- monoclinic Ni₇Nb₂ (2 0 1̄) surface (C2/m), ISPIN = 1: DFT-r2SCAN surface energy 2.5 J/m2
- ullmannite-type IrBiSe (1 0 0) surface: DFT-r2SCAN surface energy 1.0 J/m2
- Sr3Ga4 (Immm), (001) surface: DFT-r2SCAN surface energy 0.4 J/m2
- hexagonal SnTi₃N₂ (101̄0) surface (P6₃/mmc): DFT-r2SCAN surface energy 1.4 J/m2
- β-silver metavanadate (4 0 1̄) surface (Cm): DFT-r2SCAN (remark: may be polar) surface energy 0.5 J/m2
- Na6ScNb3Si6O24 (P1), (101) surface: DFT-r2SCAN (remark: may be polar) surface energy 1.2 J/m2
- Cu7AuIn8Te16 (I-4), (112) surface: DFT-r2SCAN surface energy 0.4 J/m2
- orthorhombic samarium aluminate (0 0 1) surface: DFT-r2SCAN surface energy 1.8 J/m2
- orthorhombic InYBa₂Te₅ (0 2 1) surface (Cmc2₁): DFT-r2SCAN (remark: perhaps lowered by a distortion) surface energy 0.4 J/m2
- Fe5Co4 (I4/mmm), (110) surface: DFT-r2SCAN surface energy 2.7 J/m2
- Cs2V5O13 (I4mm), (001) surface: r2SCAN+U (remark: may be polar) surface energy 0.4 J/m2
- hexagonal Zn₃Au (101̄0) surface (P6₃/mmc): DFT-r2SCAN surface energy 0.8 J/m2
- tetragonal Ni₂CoTi (1 0 1) surface (P4/mmm): DFT-r2SCAN surface energy 2.8 J/m2
- tetragonal Ta₈Rh₇InSr₁₆O₄₈ (1 0 1) surface (I4/m): DFT-r2SCAN (remark: may be polar) surface energy 1.7 J/m2
- triclinic PdHf₁₅C₈N₈ (0 0 1) surface (P1): DFT-r2SCAN surface energy 2.0 J/m2
- melilite-type ZnBa₂Ge₂O₇ (1 0 1) surface: DFT-r2SCAN surface energy 0.8 J/m2
- tetragonal Zn₁₁La (3 1 2) surface (I4₁/amd): DFT-r2SCAN surface energy 1.2 J/m2
- orthorhombic Zn₂Ir₂B (0 3 1) surface (Cmcm): DFT-r2SCAN (remark: perhaps lowered by a distortion) surface energy 1.8 J/m2
- Ta2WRe (Fm-3m), (111) surface: DFT-r2SCAN surface energy 3.7 J/m2
- monoclinic Sn₈Zn₇CuAg₁₆Te₈S₂₄ (1 1 1̄) surface (Cm): r2SCAN+rVV10 surface energy 0.5 J/m2
- Pb16Zn4Ti4Nb7SbO48 (Cm), (010) surface: DFT-r2SCAN surface energy 0.8 J/m2
- tetragonal BeCu₂GeTe₄ (1 1 0) surface (I4̄2m): r2SCAN+rVV10 surface energy 0.5 J/m2
- monoclinic MoNbSr₂O₆ (1 1 1̄) surface (C2/m): r2SCAN+rVV10 surface energy 1.5 J/m2
- tetragonal GaMg₂CuS₄ (1 0 2) surface (I4̄2m): r2SCAN+rVV10 surface energy 0.8 J/m2
- NaV3O7 (C2), (010) surface: DFT-r2SCAN (remark: may be polar) surface energy 0.7 J/m2
- monoclinic Ag₃Mg₉Sr (1 3 1̄) surface (C2/m): DFT-r2SCAN surface energy 0.8 J/m2
- tetragonal Al₂HfGe (0 0 1) surface (I4/mmm): r2SCAN+rVV10 surface energy 1.5 J/m2
- Sr2AlSbO6 (Fm-3m), (110) surface: DFT-r2SCAN surface energy 1.6 J/m2
- tetragonal BeSiSb₂ (1 1 1) surface (I4̄2d): r2SCAN+rVV10 (remark: may be polar) surface energy 1.0 J/m2
- NbW (Cmmm), (010) surface: DFT-r2SCAN surface energy 2.8 J/m2
- orthorhombic Rh₁₄Sr₅B₁₀ (0 1 0) surface (Fmmm): DFT-r2SCAN surface energy 1.5 J/m2
- Sc4TiN5 (I4/mmm), (110) surface: DFT-r2SCAN surface energy 1.3 J/m2